Calculated properties

Compound  Space group  Functional  Result
TaMoFe4  P-3m1  r2SCAN  bulk modulus 198 GPa
Hf2Zn2In  P4/mbm  r2SCAN  plasma frequency 2.95 eV; rms Fermi velocity 4.37 ×10⁵ m/s; resistivity times mean free path 25.9 ×10⁻¹⁶ Ω m²; lowest plasma frequency 2.52 eV; highest plasma frequency 3.66 eV; resistivity times mean free path along best axis 17.1 ×10⁻¹⁶ Ω m²
(NH4)2PdCl6  Fm-3m  r2SCAN+rVV10 shifted to the HSE06 gap  direct absorption at 589 nm 0.00 per μm; efficiency of an ideal solar cell 0.5 μm thick by direct absorption 7.4 %
Y2Pd3Zn  P63/mmc  r2SCAN  reflectance (450 nm) 52 %; reflectance (550 nm) 55 %; reflectance (633 nm) 58 %; reflectance (650 nm) 58 %
TbMo2SbO9  C2/c  r2SCAN  field gradient Vzz (Sb) -39.9 ×10²¹ V/m²; field gradient's asymmetry (Sb) 0.05; quadrupole coupling size (Sb) 524 MHz; highest NQR line (Sb) 157 MHz
AcAgCl4  C2/m  r2SCAN+rVV10  mean electron mass 0.52 electron masses
TmHBrCl  P63mc  r2SCAN+rVV10 shifted to the HSE06 gap  refractive index at 589 nm (across c) 2.11; refractive index at 589 nm (along c) 2.01
VFeRh4Zn2  P4/mmm  r2SCAN  field gradient Vzz (V) 0.66 ×10²¹ V/m²; field gradient's asymmetry (V) 0.00; quadrupole coupling size (V) 0.831 MHz; highest NQR line (V) 0.178 MHz; field gradient Vzz (Fe) -0.04 ×10²¹ V/m²; field gradient's asymmetry (Fe) 0.00